1. rhombohedral SrSeF<sub>6</sub> [No. 166]: r²SCAN electron mass m* in the basal (ab) plane 3.1 m0, electron effective mass along c 1.4 m0
2. PbLuAuS3 [Cmcm]: r²SCAN m<sub>e</sub>* along b 0.28 m0, electron m* (∥ a) 0.50 m0, electron effective mass along c 0.73 m0
3. C3H3O3N2Br [P21/m]: r2SCAN+rVV10 m<sub>n</sub>* at 20° to the bc-plane normal 5.0 m0, m<sub>e</sub>* along b 5.5 m0, m<sub>e</sub>* (20° from [001]) 8.6 m0
4. orthorhombic potassium trifluoroargentate(II) [No. 62]: r²SCAN m<sub>e</sub>* along b 0.39 m0, electron m* (∥ a) 4.0 m0, electron effective mass along c 4.4 m0